CH3|Si2|Cl at +1.5% strain with 23×10¹² electrons per cm² / r²SCAN / V_G: 3.64 V / capacitance equivalent thickness: 1.62 nm